First-principles data

At the r2SCAN+rVV10 level, NaLi3TiTeSe3 [Pnma] shows an enthalpy of formation of -1.27 eV atom⁻¹. At the r2SCAN meta-GGA level, Mn5Ge3 [I4/mcm, No. 140] shows a mean atomic volume of 14.8 Å³/atom. According to r2SCAN+rVV10, MgZnHfO4 [P4122] has a net magnetization of 0.00 μ_B/atom. At the r2SCAN, with faces that a learned potential relaxed and DFT didn't level, MgPt2O4(OH)F [P63/m, No. 176] shows a nanoparticle formation energy ΔEf at a size of 5 nm, using slab models relaxed only with a machine-learned interatomic potential of -1.279 eV atom⁻¹. According to HSE06 hybrid DFT, Mg2Al2GeTe3 [P21, No. 4] has an enthalpy of formation of -0.59 eV atom⁻¹. At the r2SCAN+rVV10 level, Cs6Ga12Ge13Si4Sb5 [F-43m, No. 216] shows a ρ of 5.40 g cm⁻³, an E_hull (compound itself excluded from the hull) of 60 meV/atom, a cohesion energy of 3.34 eV atom⁻¹ and a DOS at EF of 0.21 per eV per atom. According to r2SCAN meta-GGA, Ir2CuB(10-11) surface [P63/mmc, No. 194] has a specific surface energy of 2.14 J/m2. According to r2SCAN meta-GGA, Ba2As7I [P213, No. 198] has a ρ of 5.00 g cm⁻³, an E_hull (compound itself excluded from the hull) of -21 meV/atom and a cohesion energy of 3.36 eV atom⁻¹. At the r2SCAN meta-GGA level, Ca9(O2)(OH)16 [C2/m] shows a mean atomic volume of 11.4 Å³/atom. At the r2SCAN+rVV10 level, Ba6Ti4O13(O2) [Pmma, No. 51] shows a mean atomic volume of 13.9 Å³/atom. According to the study of a defect (r2SCAN+rVV10, against HSE06's band edges), interstitial H in TaBr3Cl [C2/m] has a mid-gap defect formation energy in the most favourable chemical-potential limit of 1.31 eV. According to r2SCAN meta-GGA, HfNi4Cu [R3m, No. 160] has an enthalpy of formation of -0.27 eV atom⁻¹. At the r2SCAN+rVV10 level, GeAs2O7 [P-1, No. 2] shows an electron band mass of 0.45 m_0. At the r2SCAN meta-GGA level, In2Cr2Ti4N5 [P-3m1, No. 164] shows a ρ of 6.46 g cm⁻³, an E_hull (compound itself excluded from the hull) of 57 meV/atom, a cohesion energy of 5.46 eV atom⁻¹ and a DOS at EF of 0.37 per eV per atom. At the r2SCAN meta-GGA level, Cu3AsSeS3 [Cm, No. 8] shows an elastic shear modulus of 33 GPa and a Young's modulus E of 87 GPa. At the r2SCAN meta-GGA level, GdAl [Pbcm, No. 57] shows a K0 of 63 GPa. According to r2SCAN meta-GGA, Ni3SnGe [Pnma, No. 62] has a net magnetization of 0.00 μ_B/atom. Measurements on AlWO4 (C2/m) find a density of 7.69 g/cm³ (single crystal). According to r2SCAN+U, AlWO4 [P21/c, No. 14] has a ρ of 7.68 g cm⁻³ and an E_hull (compound itself excluded from the hull) of 15 meV/atom. At the r2SCAN meta-GGA level, Co7NiSi16(110) surface [Fm-3m, No. 225] (no spin) shows a specific surface energy of 1.92 J/m2. According to r2SCAN meta-GGA, Sr2CuPaO6 [P21/c] has a net magnetization of 0.00 μ_B/atom. According to r2SCAN meta-GGA, Rh2In3Sb [Pn-3m, No. 224] has an enthalpy of formation of -0.44 eV atom⁻¹. At the r2SCAN+rVV10 level, Bi3ScS6(11-20) surface [R-3, No. 148] shows a specific surface energy of 0.41 J/m2. At the the study of a defect (r2SCAN+rVV10, against HSE06's band edges, with one trapped carrier's self-interaction removed) level, a Cd_In center in In2TeS4 [I4/m, No. 87] shows a mid-gap defect formation energy in the most favourable chemical-potential limit of 0.29 eV. At the r2SCAN meta-GGA level, cubic perovskite SrTaO3(310) surface [Pm-3m, No. 221] shows a specific surface energy of 1.16 J/m2.